Computed values

With PET-MAD-S 1.6 (machine-learned potential), we obtain for HfZrNb2N4 (Pmm2) a V/N of 11.2 Å³ per atom.